First-principles data

| formula | symmetry | case | functional | remark | result |
|---|---|---|---|---|---|
| α-aluminum(III) oxide | #167 | Ga substituting for Al adjacent to a H interstitial (Ga_Al–H_i), net spin 1 μB at charge -2 and 0 μB at charge -3, in a metastable form at charge -2 | HSE06 | it has rearranged away from the named sites; the pair isn't bound at some charges; such values missed their lab check | structural relaxation energy of the q = -2 state from the atomic positions of the q = -3 state 1.81 eV; Huang–Rhys factor on the q = -2 potential energy surface, starting from the q = -3 structure 31; effective vibrational quantum ħΩ at charge -2 along the generalized coordinate Q between charge states -2 and -3 52 meV; structural relaxation energy of the q = -3 state from the atomic positions of the q = -2 state 1.73 eV; Huang–Rhys factor on the q = -3 potential energy surface, starting from the q = -2 structure 26; effective vibrational quantum ħΩ at charge -3 along the generalized coordinate Q between charge states -2 and -3 59 meV |
| HfO2 | Pca21 | N on O's site, on the O site with 3 Hf neighbours at a mean 2.10 Å, net spin 1 μB at charge +2 and 0 μB at charge +1, in a metastable form at charge +1 | HSE06 | such values missed their lab check | structural relaxation energy of the q = +2 state from the atomic positions of the q = +1 state 1.25 eV; Huang–Rhys factor on the q = +2 potential energy surface, starting from the q = +1 structure 31; effective vibrational quantum ħΩ at charge +2 along the generalized coordinate Q between charge states +2 and +1 35 meV; structural relaxation energy of the q = +1 state from the atomic positions of the q = +2 state 1.23 eV; Huang–Rhys factor on the q = +1 potential energy surface, starting from the q = +2 structure 34; effective vibrational quantum ħΩ at charge +1 along the generalized coordinate Q between charge states +2 and +1 31 meV |